Computed values

When AlW2V (Ama2, no. 40) is calculated with r²SCAN, the V 3d projected DOS at the Fermi level (states/eV per V atom) is 0.84, the W 5d projected DOS at the Fermi level (states/eV per W atom) is 0.30 and the Al 3p projected DOS at the Fermi level (states/eV per Al atom) is 0.11.
We ran r²SCAN on Ir2ZrGe (Cmcm) and found that its Ir 5d projected DOS at the Fermi level (states/eV per Ir atom) is 0.79, its Zr 4d projected DOS at the Fermi level (states/eV per Zr atom) is 0.46, its Ge 4s projected DOS at the Fermi level (states/eV per Ge atom) is 0.045 and its Ge 4p projected DOS at the Fermi level (states/eV per Ge atom) is 0.21.
We ran r²SCAN on Sc4Mg5Ag (P4/mmm) and found that its Sc 3d projected DOS at the Fermi level (states/eV per Sc atom) is 1.41 and its Ag 4d projected DOS at the Fermi level (states/eV per Ag atom) is 0.021.
When RuCoMgGe (F-43m, no. 216) is calculated with r²SCAN, the Co 3d projected DOS at the Fermi level (states/eV per Co atom) is 0.37, the Ru 4d projected DOS at the Fermi level (states/eV per Ru atom) is 0.41, the Ge 4s projected DOS at the Fermi level (states/eV per Ge atom) is 0.023 and the Ge 4p projected DOS at the Fermi level (states/eV per Ge atom) is 0.17.
We ran r²SCAN+rVV10 on MnLaC (P4/nmm, no. 129) and found that its La 5d projected DOS at the Fermi level (states/eV per La atom) is 0.93, its La 4f projected DOS at the Fermi level (states/eV per La atom) is 0.10, its Mn 3d projected DOS at the Fermi level (states/eV per Mn atom) is 0.66 and its C 2p projected DOS at the Fermi level (states/eV per C atom) is 0.10.
We ran r²SCAN on Pd3LaAs2 (C2/m, no. 12) and found that its La 5d projected DOS at the Fermi level (states/eV per La atom) is 0.44, its La 4f projected DOS at the Fermi level (states/eV per La atom) is 0.072, its Pd 4d projected DOS at the Fermi level (states/eV per Pd atom) is 0.32, its As 4s projected DOS at the Fermi level (states/eV per As atom) is 0.023 and its As 4p projected DOS at the Fermi level (states/eV per As atom) is 0.41.
We ran r²SCAN on AuZr3C (Cmcm, no. 63) and found that its Zr 4d projected DOS at the Fermi level (states/eV per Zr atom) is 0.72, its Au 5d projected DOS at the Fermi level (states/eV per Au atom) is 0.11 and its C 2p projected DOS at the Fermi level (states/eV per C atom) is 0.078.
When AuPdY2 (P21/m, no. 11) is calculated with r²SCAN, the Y 4d projected DOS at the Fermi level (states/eV per Y atom) is 0.74, the Pd 4d projected DOS at the Fermi level (states/eV per Pd atom) is 0.082 and the Au 5d projected DOS at the Fermi level (states/eV per Au atom) is 0.042.
When NbVPt6 (P4/mmm) is calculated with r²SCAN, the Nb 4d projected DOS at the Fermi level (states/eV per Nb atom) is 0.64, the V 3d projected DOS at the Fermi level (states/eV per V atom) is 1.23 and the Pt 5d projected DOS at the Fermi level (states/eV per Pt atom) is 0.25.
When Fe3MnNb2 (P63/mmc, no. 194) is calculated with r²SCAN, the Nb 4d projected DOS at the Fermi level (states/eV per Nb atom) is 0.86, the Mn 3d projected DOS at the Fermi level (states/eV per Mn atom) is 0.71 and the Fe 3d projected DOS at the Fermi level (states/eV per Fe atom) is 0.52.
We ran r²SCAN on Sc3Zn2Ga (P-3m1) and found that its Sc 3d projected DOS at the Fermi level (states/eV per Sc atom) is 1.21, its Zn 3d projected DOS at the Fermi level (states/eV per Zn atom) is 0.022, its Ga 4s projected DOS at the Fermi level (states/eV per Ga atom) is 0.012 and its Ga 4p projected DOS at the Fermi level (states/eV per Ga atom) is 0.20.
We ran r²SCAN on Ga3NiLa2 (Fmmm, no. 69) and found that its La 5d projected DOS at the Fermi level (states/eV per La atom) is 1.09, its La 4f projected DOS at the Fermi level (states/eV per La atom) is 0.11, its Ni 3d projected DOS at the Fermi level (states/eV per Ni atom) is 0.84, its Ga 4s projected DOS at the Fermi level (states/eV per Ga atom) is 0.023 and its Ga 4p projected DOS at the Fermi level (states/eV per Ga atom) is 0.73.